{"formula": "the gas-phase dissociative electron attachment e⁻ + AlH2(NHMe) → AlH(NHMe)⁻ + H", "xc": "B2GP-PLYP-D3(BJ)//ωB97X-D3(BJ)", "remark": "not checked against measurements", "thermochemical onset at 0 K [eV]": 2.68}
{"formula": "MoF2Cl⁻ formation by electron attachment to gas-phase MoF2Cl2 with loss of a neutral chlorine atom", "xc": "CCSD(T)//ωB97X-D3(BJ)", "remark": "not checked against measurements", "thermochemical onset at 0 K [eV]": 1.51}
{"formula": "gas-phase dissociative electron attachment e⁻ + MoMeF4 → MoMeF3 + F⁻", "xc": "ωB97M-V//ωB97X-D3(BJ)", "remark": "not checked against measurements", "thermochemical onset at 0 K [eV]": 0.72}
{"formula": "the gas-phase dissociative electron attachment e⁻ + Ti(NEtMe)4 → Ti(NEtMe)3 + NEtMe⁻", "xc": "r²SCAN-D4//ωB97X-D3(BJ)", "remark": "not checked against measurements", "thermochemical onset at 0 K [eV]": 2.81}
{"formula": "InO⁻ formation by electron attachment to gas-phase InO2 with loss of a neutral oxygen atom", "xc": "PBE0-D3(BJ)//ωB97X-D3(BJ)", "remark": "not checked against measurements", "thermochemical onset at 0 K [eV]": 0.26}
{"formula": "gas-phase dissociative ionization e⁻ + i-Si4H10 → Si(SiH3)3⁺ + H + 2 e⁻", "xc": "CCSD(T)//ωB97X-D3(BJ)", "remark": "not checked against measurements", "thermochemical onset at 0 K [eV]": 10.83}
{"formula": "gas-phase dissociative electron attachment e⁻ + AlH(OSiMe3) → Al(OSiMe3) + H⁻", "xc": "r²SCAN-D4//ωB97X-D3(BJ)", "remark": "not checked against measurements", "thermochemical onset at 0 K [eV]": 1.00}
{"formula": "gas-phase dissociative electron attachment e⁻ + iPrNH2 → (CH3)2CNH2 + H⁻", "case": "parent molecule: isopropylamine", "xc": "CCSD(T)//ωB97X-D3(BJ)", "remark": "not checked against measurements", "thermochemical onset at 0 K [eV]": 3.14}
{"formula": "the gas-phase dissociative ionization e⁻ + Zr(NH2)(NMe2) → Zr(NH2) + NMe2⁺ + 2 e⁻", "xc": "r²SCAN-D4//ωB97X-D3(BJ)", "remark": "not checked against measurements; a ground state's spin is unsure; the ion is taken intact, though it has a lower isomer", "thermochemical onset at 0 K [eV]": 12.39}
{"formula": "the gas-phase ion-pair formation e⁻ + TiCl2I → TiClI⁺ + Cl⁻ + e⁻", "xc": "B2GP-PLYP-D3(BJ)//ωB97X-D3(BJ)", "remark": "not checked against measurements", "thermochemical onset at 0 K [eV]": 8.84}
{"formula": "gas-phase dissociative electron attachment e⁻ + Hf(NMe2)3 → Hf(NMe2)2⁻ + NMe2", "xc": "B2GP-PLYP-D3(BJ)//ωB97X-D3(BJ)", "remark": "not checked against measurements", "thermochemical onset at 0 K [eV]": 3.85}
{"formula": "the gas-phase dissociative ionization e⁻ + AlCl3(AsH3) → AlCl2(AsH3)⁺ + Cl + 2 e⁻", "xc": "PBE0-D3(BJ)//ωB97X-D3(BJ)", "remark": "not checked against measurements", "thermochemical onset at 0 K [eV]": 11.44}
{"formula": "dipolar dissociation (DD) channel e⁻ + WCl3(NH2) → [NH2]⁻ + [WCl3]⁺ + e⁻ (gas phase)", "xc": "PBE0-D3(BJ)//ωB97X-D3(BJ)", "remark": "not checked against measurements; a ground state's spin is unsure", "thermochemical onset at 0 K [eV]": 11.23}
{"formula": "gas-phase dissociative electron attachment e⁻ + GaMe2(SH) → GaMe(SH)⁻ + CH3", "xc": "CCSD(T)//ωB97X-D3(BJ)", "remark": "not checked against measurements", "thermochemical onset at 0 K [eV]": 1.50}
{"formula": "reaction GeBrI2(g) + e⁻ → GeBrI⁺(g) + I⁻(g) + e⁻", "xc": "ωB97M-V//ωB97X-D3(BJ)", "remark": "not checked against measurements", "thermochemical onset at 0 K [eV]": 7.21}
{"formula": "process e⁻ + InCl2(OSiH3) → InCl2 + SiH3O⁻ (dissociative attachment, gas phase)", "xc": "r²SCAN-D4//ωB97X-D3(BJ)", "remark": "not checked against measurements", "thermochemical onset at 0 K [eV]": 0.34}
{"formula": "reaction SnH2(OH2)(g) + e⁻ → SnH(OH2)⁺(g) + H⁻(g) + e⁻", "xc": "CCSD(T)//ωB97X-D3(BJ)", "remark": "not checked against measurements", "thermochemical onset at 0 K [eV]": 8.24}
{"formula": "the gas-phase dissociative ionization e⁻ + In(OH)3 → In(OH)2⁺ + OH + 2 e⁻", "xc": "r²SCAN-D4//ωB97X-D3(BJ)", "remark": "not checked against measurements", "thermochemical onset at 0 K [eV]": 11.12}
{"formula": "gas-phase dissociative electron attachment e⁻ + MoCl2(OEt) → MoCl2⁻ + OEt", "xc": "r²SCAN-D4//ωB97X-D3(BJ)", "remark": "not checked against measurements; a structure keeps a stray imaginary mode", "thermochemical onset at 0 K [eV]": 1.45}
{"formula": "the gas-phase dissociative electron attachment e⁻ + RhMe3 → RhMe2⁻ + CH3", "xc": "ωB97M-V//ωB97X-D3(BJ)", "remark": "not checked against measurements", "thermochemical onset at 0 K [eV]": 1.55}
{"formula": "gas-phase dissociative electron attachment e⁻ + ZrCp(OH)2 → Zr(OH)2⁻ + Cp", "xc": "PBE0-D3(BJ)//ωB97X-D3(BJ)", "remark": "not checked against measurements", "thermochemical onset at 0 K [eV]": 4.07}
{"formula": "the gas-phase dissociative ionization e⁻ + SiMe3(NiPr2) → SiMe2(NiPr2)⁺ + CH3 + 2 e⁻", "xc": "ωB97M-V//ωB97X-D3(BJ)", "remark": "not checked against measurements", "thermochemical onset at 0 K [eV]": 9.03}
{"formula": "the gas-phase dissociative ionization e⁻ + ReOF3 → ReF3⁺ + O + 2 e⁻", "xc": "CCSD(T)//ωB97X-D3(BJ)", "remark": "not checked against measurements", "thermochemical onset at 0 K [eV]": 15.16}
{"formula": "gas-phase electron-impact dissociative ionization e + SbClBr → SbBr⁺ + Cl + 2e", "xc": "PBE0-D3(BJ)//ωB97X-D3(BJ)", "remark": "not checked against measurements", "thermochemical onset at 0 K [eV]": 11.47}
{"formula": "gas-phase negative ion formation via e⁻ + TiOBr → TiO + Br⁻", "xc": "r²SCAN-D4//ωB97X-D3(BJ)", "remark": "not checked against measurements", "thermochemical onset at 0 K [eV]": 0.63}
{"formula": "gas-phase dissociative ionization e⁻ + Al(MeCp)Me → AlMe⁺ + MeCp + 2 e⁻", "xc": "CCSD(T)//ωB97X-D3(BJ)", "remark": "not checked against measurements", "thermochemical onset at 0 K [eV]": 9.76}
{"formula": "the gas-phase ion-pair formation e⁻ + IrCl2(OH) → IrCl2⁺ + OH⁻ + e⁻", "xc": "CCSD(T)//ωB97X-D3(BJ)", "remark": "not checked against measurements; a ground state's spin is unsure", "thermochemical onset at 0 K [eV]": 10.80}
{"formula": "reaction IrH(PF3)2(g) + e⁻ → Ir(PF3)2⁺(g) + H⁻(g) + e⁻", "xc": "r²SCAN-D4//ωB97X-D3(BJ)", "remark": "not checked against measurements", "thermochemical onset at 0 K [eV]": 10.05}
{"formula": "gas-phase dissociative electron attachment e⁻ + Co(OMe) → Co⁻ + OCH3", "xc": "B2GP-PLYP-D3(BJ)//ωB97X-D3(BJ)", "remark": "not checked against measurements; a ground state's spin is unsure", "thermochemical onset at 0 K [eV]": 1.71}
{"formula": "dissociative ionization of gaseous ReS by electron impact to give Re + S⁺ + 2 e⁻", "xc": "ωB97M-V//ωB97X-D3(BJ)", "remark": "not checked against measurements; a ground state's spin is unsure", "thermochemical onset at 0 K [eV]": 13.85}
{"formula": "gas-phase ion-pair formation e⁻ + W(O)Me → WO⁺ + CH3⁻ + e⁻", "xc": "r²SCAN-D4//ωB97X-D3(BJ)", "remark": "not checked against measurements", "thermochemical onset at 0 K [eV]": 10.71}
{"formula": "gas-phase dissociative electron attachment e⁻ + Zr(OMe)2 → Zr(OMe) + OCH3⁻", "xc": "r²SCAN-D4//ωB97X-D3(BJ)", "remark": "not checked against measurements; a ground state's spin is unsure", "thermochemical onset at 0 K [eV]": 3.49}